Calculated properties

crystal  space group  system  theory  remark  ΔE$_{f}$ [eV/atom]
Sn$_{3}$Ge$_{2}$Si  I$\bar{4}$m2, tetragonal  -  PET-OMat-S (machine-learned potential)  -  0.07
Ti$_{4}$CN$_{3}$  P2/c, monoclinic  -  MACE-MPA-0 (machine-learned potential)  -  -1.59
Pb$_{3}$Mg$_{2}$S$_{3}$Se$_{2}$  R3m, rhombohedral  -  MS2  doubtful: it includes the strain energy of another functional's geometry  -0.86
BiPd$_{2}$Zr$_{4}$Sb$_{5}$  I$\bar{4}$2m, tetragonal  -  DFT-r2SCAN  -  -0.61
GaIn$_{5}$AsPSb$_{4}$  Cm, monoclinic  -  DFT-PBEsol  -  -0.09
Sc2Ag2Ti2Se7S  Cm  -  DFT-PBEsol  -  -1.10
ZrRa$_{2}$O$_{4}$  I4/mmm, tetragonal  -  DFT-PBEsol  -  -3.07
FeIr3Ga2  P4/mmm  -  DFT-PBEsol  -  -0.25
Cd2ZnS2Te  Imm2  -  r2SCAN+SOC  doubtful: it includes the strain energy of another functional's geometry  -0.72
Mn$_{2}$VZrHf$_{2}$Si$_{4}$  Cm, monoclinic  -  DFT-r2SCAN  -  -0.57
Sb$_{3}$AsAg$_{4}$Se$_{8}$  R$\bar{3}$m, rhombohedral  -  DFT (LDA)  doubtful: it includes the strain energy of another functional's geometry  -0.12
RbICl  P-1  -  DFT-r2SCAN  -  -1.57
ordered NbAs$_{0.5}$P$_{0.5}$  Cm, monoclinic  -  DFT-PBEsol  -  -0.92
ReLaK$_{2}$N$_{4}$  I$\bar{4}$, tetragonal  -  MS-B86bl  doubtful: it includes the strain energy of another functional's geometry  -0.45
PdNi2InSb  P3m1  -  DFT-HSE06  doubtful: it includes the strain energy of another functional's geometry  -0.35
In2Sb2Se3Te3  C2/m  sheet, 1 layer  PET-OMat-S (machine-learned potential)  doubtful: it includes the strain energy of another functional's geometry  -0.26
ordered WS$_{1.5}$Se$_{0.5}$  P2$_{1}$/m, monoclinic  -  PET-MAD-S 1.6+D3(BJ) (machine-learned potential)  -  -0.91
Al$_{4}$V$_{8}$CN$_{3}$  P$\bar{3}$m1, trigonal  -  DFT-r2SCAN  -  -0.82
AuBS2  P21  -  DFT-PBEsol  -  -0.16
GaCr$_{4}$  I4/m, tetragonal  -  SevenNet-l3i5 (machine-learned potential)  -  -0.04
TcCs$_{2}$Br$_{4}$I$_{2}$  I4/mmm, tetragonal  -  rev-vdW-DF2  doubtful: it includes the strain energy of another functional's geometry  -1.19
AlGaTi  I4$_{1}$/amd, tetragonal  -  DFT (LDA)  -  -0.49
CuZn3Ga  Cmcm  -  DFT-r2SCAN  -  -0.02
Pd$_{6}$Ca$_{2}$Sb  C2/m, monoclinic  -  rev-vdW-DF2  doubtful: it includes the strain energy of another functional's geometry  -0.51
AlZnCa$_{4}$  P4/mmm, tetragonal  -  OFR2  doubtful: it includes the strain energy of another functional's geometry  -0.15
SnZn$_{5}$Ca$_{5}$Li  Imm2, orthorhombic  -  PET-MAD-S 1.6 (machine-learned potential)  -  -0.29
WMoS3Se  Pmc21  -  rVV10  -  -0.83
Bi$_{3}$Sn$_{6}$In$_{6}$Cu$_{8}$Sb  Pm, monoclinic  -  DFT-HSE06  doubtful: it includes the strain energy of another functional's geometry  0.03
Ca$_{7}$Ba$_{2}$  P$\bar{3}$1m, trigonal  -  r2SCAN-L  doubtful: it includes the strain energy of another functional's geometry  0.04
AlGaHf  P4/nmm, tetragonal  -  optB88-vdW  doubtful: it includes the strain energy of another functional's geometry  -0.37
Au$_{3}$Pt$_{5}$Ti  Imm2, orthorhombic  -  DFT-PBEsol  -  -0.32
Zn$_{6}$CuPtBa$_{2}$  R$\bar{3}$m, rhombohedral  -  PET-OMat-S (machine-learned potential)  -  -0.32